DFT results

According to GW (G₀W₀@PBE), CuInCl4 [P2/m] (at 8 GPa) has a calculated VBM–CBM gap of 1.79 eV.

At the LDA (VWN) level, In2GaAlO6 [P-6m2] (+3.6% biaxial strain in the (0001) plane) shows a calculated VBM–CBM gap of 1.48 eV.

At the PBE0 level, VBiLi2O6 [R3] shows a calculated VBM–CBM gap of 3.05 eV.

According to PBEsol, NbWSi2 [Pmc21] has a calculated VBM–CBM gap of 0.00 eV.

According to PBE+D3, PbSiP2 [R3m] (biaxially strained by -1.6% in the (0001) plane) has a calculated VBM–CBM gap of 0.00 eV.

According to r²SCAN+rVV10, TiSn3S4Se4 [C2/m] (+2.4% uniaxial strain along [001], other dimensions held) has a calculated VBM–CBM gap of 0.39 eV.

At the r2SCAN level, NiHfF6 [Fm-3m] shows a calculated VBM–CBM gap of 3.35 eV.

Experiment gives BiMn (low-temperature phase, NiAs type, P63/mmc) a band gap of 0 eV (metallic, no gap). At the RPBE level, BiMn [P63/mmc] (ferromagnetic (0001) planes stacked antiferromagnetically) shows a calculated VBM–CBM gap of 0.00 eV.

At the mBJ level, ordered Mg0.5Zn0.5GeO3 [R3] ([11-20] axis strained uniaxially by +2.4%) shows a calculated VBM–CBM gap of 4.73 eV.

At the PBEsol level, ordered Mg0.5Zn0.5SiN2 [Pc] shows a calculated VBM–CBM gap of 3.49 eV.

Experiment gives Si3N4 (amorphous) a band gap of 5.0 eV (298 K). At the B3LYP level, beta-Si3N4 [P63/m] (P63 starting geometry) shows a calculated VBM–CBM gap of 6.29 eV.

According to SCAN, Ni6TaGe3Si3 [P-6m2] has a calculated VBM–CBM gap of 0.00 eV.

At the PBEsol level, Y2Rb2S3O [Pm] shows a calculated VBM–CBM gap of 2.12 eV.

According to PBEsol, Fe2CoNi3B6 [Amm2] (-2.25% biaxial strain in the (010) plane) has a calculated VBM–CBM gap of 0.00 eV.

According to PBE0, InSbTe3 [Cm] (pressure: 0.5 GPa) has a calculated VBM–CBM gap of 1.10 eV.

Experimentally, unstrained InGaO3 (β-Ga2O3 type, C2/m) has a band gap of 3.3 eV (approximate). According to HSE06@PBE, InGaO3 [R32] (-1.5% biaxial strain in the (10-10) plane) has a calculated VBM–CBM gap of 2.98 eV.

According to PBE0, In2SbBi [P-4m2] (remark: doubtful: the run may have ended in a false, metastable or unconverged electronic or spin state) has a calculated VBM–CBM gap of 0.00 eV.

At the r²SCAN+D3(BJ) level, NaBH8O7 [P-1] shows a calculated VBM–CBM gap of 4.59 eV.

At the PBE level, In2GaAlS6 [P-6m2] (at 1 GPa) shows a calculated VBM–CBM gap of 0.24 eV.

According to HSE06@PBE, WO2F2 [Pmc21] (biaxially strained by -1% in the (100) plane) has a calculated VBM–CBM gap of 3.51 eV.

When unstrained Ta2O5 (phase not stated) is measured, the band gap is 4.0 eV (approximate). According to HSE06@PBE, B-Ta2O5 [C2/c] (+2.4% biaxial strain in the (001) plane) has a calculated VBM–CBM gap of 4.84 eV.

According to HSEsol, PbSiS4 [P-4m2] has a calculated VBM–CBM gap of 1.54 eV.

At the PBEsol level, a freestanding sheet of HgPbSe2 (+0.75% equibiaxial in-plane strain) shows a calculated VBM–CBM gap of 0.33 eV.

At the PBEsol level, a sheet of CdGeBr6 shows a calculated VBM–CBM gap of 1.56 eV.

According to HSE06, ordered Sc0.75In0.25N [Pm-3m] (pressure: 5 GPa) has a calculated VBM–CBM gap of 1.25 eV.

Measurements on Pb0.5Sr0.5TiO3 (alloy) find an optical gap of 3.55 eV (film). At the PBEsol level, PbSrTi2O6 [P4mm] (on the lattice of BaSrTi2O6) shows a calculated VBM–CBM gap of 1.81 eV.

According to PBEsol, Co3NiLi2O8 [R3m] (pressure: 6 GPa) has a calculated VBM–CBM gap of 0.00 eV.

According to HSE06@PBE, ordered Mg1.5Cd0.5NI [Cmm2] (under uniaxial strain of +2.4% in the [010] direction, other dimensions fixed) (remark: doubtful: the step to a band edge, which was taken from another method's bands, may not hold here) has a calculated VBM–CBM gap of 1.49 eV.

According to HSE06, HfMoS3 [P21/m] has a calculated VBM–CBM gap of 0.00 eV.

According to GW (G₀W₀@PBE), Sn2PbBaO6 [Amm2] (biaxially strained by -4.5% in the (100) plane) has a calculated VBM–CBM gap of 3.24 eV.

At the PBE level, CdHg2Zn5S8 [Pm] shows a calculated VBM–CBM gap of 1.35 eV.

According to r²SCAN+D3(BJ)-ATM, In3AsSb2 [Imm2] has a calculated VBM–CBM gap of 0.00 eV.